ωB97M-V//ωB97X-D3(BJ) gives a reaction intermediate (NbF₅ + GeH₂ → Nb(GeH₂F)F₄, insertion, gas phase) (singlet, with both the old and the new bonds) (remark: not checked against measurements) an enthalpy at 298 K with respect to the infinitely separated reactants of -82.0 kJ/mol.
r2SCAN gives an ordered substitutional alloy with Pt occupying 1/16 of the Ru sites in Ru (space group P6₃/mmc, hexagonal) (neutral Ru15Pt cell of symmetry P-6m2, in tension along [0001], other stresses relaxed) a bond length d of the most stretched Ru–Ru pair at a tensile strain of 10% of 2.890 Å, a bond length d of the most stretched Ru–Ru pair at a tensile strain of 12.5% of 3.032 Å and a bond length d of the most stretched Ru–Ru pair at a tensile strain of 15% of 3.114 Å.
ωB97X-D3(BJ) predicts that the reactant complex of the gas-phase ligand exchange Ru(Me-amd)2(CO)2 + AlCl3 → Ru(Me-amd)Cl(CO)2 + Al(Me-amd)Cl2 (singlet; Me-amd: N,N'-dimethylacetamidinate) has an entropy with respect to the infinitely separated reactants (298 K, 1 bar) of -214.2 J/(mol K) and a sum of Hirshfeld charges on the atoms of the first reactant of 0.38 e.
HSE06 predicts that an O vacancy–H complex in the interface region of Al₂O₃ on the In-terminated (001) surface of InP (0.1 Å into the amorphous Al2O3 from interface 1, the upper cation-terminated (001) face of InP against Al2O3) (remark: one site in one model; includes a wider rearrangement of the stack; the passivant doesn't stay bonded at the defect; a nearby site is lower; a lower state of another sort isn't counted; not checked against measurements) has a binding energy relative to an isolated H atom with the Fermi level at midgap of InP (positive = bound) of 3.66 eV.
ωB97M-V//ωB97X-D3(BJ) gives the gas-phase dissociation P(NH2)(OtBu)2 → P(OtBu)2 + NH2 (remark: not checked against measurements) an energy required to break the bond at T = 0 K of 3.64 eV.
rev-vdW-DF2 gives the reaction 7/3 Ti(C6H6)2(g) + 7 SiH2Cl2(g) → TiSi2(s) + 4/3 TiCl3(g) + 7/3 C6H6(g) + 5 SiCl2(g) + 7 C2H2(g) + 7 H2(g) (remark: this method missed its lab check, putting depositions too far uphill) a reaction energy from total electronic energies of 21.45 eV, a ΔG at 200 °C with each gas at 1 bar of 10.61 eV, a ΔG at 300 °C with each gas at 1 bar of 8.59 eV and a ΔG at 400 °C with each gas at 1 bar of 6.55 eV.
HSE06 on r²SCAN geometries predicts that an O atom (bonded to 2 In, 1 Ga and 1 Zn; 3.98 Å from the defect) at interstitial H (charge +1; as a hydroxyl; nearest metals Ga at 2.4 Å, In at 2.6 Å, Ga at 2.6 Å, In at 2.9 Å and In at 2.9 Å) in non-crystalline In–Ga–Zn oxide with [In]:[Ga]:[Zn] = 3:1:1 (remark: such values missed their lab check; a learned potential made the glass) has a C_Q(¹⁷O) of -2.19 MHz.
PBEsol ΔSCF on r²SCAN+rVV10 geometries predicts that a C atom (in C8H19N2Si; bonded to 3 H and C; one of 6 alike) of reacted SiH2(NHtBu)2 (split into C8H19N2Si (on N and Si), H (on Si) and 2 × H (on N)) on bare β-Si3N4(0001) (coverage 0.67 per nm²) (remark: its lab check passed, but had no case like this; the surface is metastable, as it has a lower form; other products may be lower) has a C 1s BE (vs. E_vac of the adsorbate-free surface, one-point calibration to experiment) of 289.86 eV.
G₀W₀@r²SCAN + r²SCAN+rVV10 relaxation energies gives a Pd_{Mo} center in 2H-MoTe₂ (remark: not converged with the cell's size; less sure for a partly filled d or f shell; a charge may not be stable; not checked against measurements) a charge-state transition level (+2/+1) referenced to the VBM of 0.07 eV.
RPBE//rev-vdW-DF2 gives Mo((CH₃)₃CN)2(N(CH₃)₂)2* → Mo((CH₃)₃CN)2(CH₃NCH₂)(N(CH₃)₂)* + H* on Mo(321) at an B precoverage of 16.2 nm⁻² (1.67 nm² cell) (remark: an adsorbed state may be short-lived; the barrier may be far too high, as the path may not begin at the reactant's lowest pose; only an estimate, as no saddle converged) an activation energy from the adsorbed reactant of 1.51 eV.
PBEsol predicts that randomly distributed substitutional Ta on Cu sites in Cu (space group Fm3̄m, cubic) (2.9 per 100 lattice sites) has a root-mean-square displacement of atoms from their ideal lattice positions of 0.05 Å and a maximum principal strain across cells, referenced to the volume-matched perfect crystal, with an uncertainty of up to 2 percentage points of 0.8 %.
HSE06 gives a Zn_{Si} center in 3C-SiC (space group F4̄3m, cubic) (3C polytype, charge +1, spin 3/2, about Td symmetry) an integrated spin density summed over all C sites of 2.67 electrons, an integrated spin density summed over all Si sites of 0.10 electrons and an integrated spin density summed over all Zn sites of 0.23 electrons.